DFT results

compound; symmetry; system; functional; B0 [GPa]
AlGaInP3; Pm; (1+1) SL; GFN1-xTB (tight binding); 71